Compound, Symmetry, Functional, Result
lithium scandium plutonium sulfide (Li2ScPuS4), "P2/m, No. 10", r²SCAN shifted to the HSE06 gap, "refractive index (589 nm, nearly ⊥ bc plane) 2.48; n_b(589 nm) 2.90; principal index of refraction at λ = 589 nm with vibration direction 8° from c 3.11"
SnSr2GeSe4, "P2/m, No. 10", r²SCAN+rVV10, convex hull distance ΔE_hull 126 meV per atom; atomisation energy per atom 4.04 eV per atom; density 5.10 g/cc; formation energy per atom including spin-orbit coupling -1.254 eV per atom
intermetallic Y2RhPt3Al4, "P-4m2, No. 115", r²SCAN, stiffness matrix element C11 160 GPa; stiffness matrix element C12 143 GPa; stiffness matrix element C13 119 GPa; stiffness matrix element C33 179 GPa; stiffness matrix element C44 46.3 GPa; stiffness matrix element C66 56.5 GPa
C12H18NiO4, "P-1, No. 2", r²SCAN+rVV10, stiffness matrix element C24 -1.7 GPa; stiffness matrix element C25 2.9 GPa; stiffness matrix element C26 -6.2 GPa; stiffness matrix element C34 1.5 GPa; stiffness matrix element C35 7.9 GPa; stiffness matrix element C36 3.3 GPa
Y4C2Te, R-3m, r²SCAN+rVV10, σ_abs/V for a small spherical nanoparticle in water at λ = 400–700 nm 14 μm²/μm³; σ_abs/V for a small spherical nanoparticle in water at λ = 700–1350 nm 5.7 μm²/μm³
La3AsTe6, "Cmc2_1, No. 36", r²SCAN+rVV10, electron m* (∥ a) 0.57 mₑ; effective electron mass in the b direction 0.72 mₑ; electron effective mass along the c axis 1.4 mₑ
intermetallic CuAgSn, "F-43m, No. 216", r²SCAN, real part of the dielectric function at 633 nm -12; imaginary part of the relative permittivity at 633 nm 3.5
intermetallic La3RuBi, "P6_3/mmc, No. 194", r²SCAN+rVV10, ΔH_f -0.68 eV per atom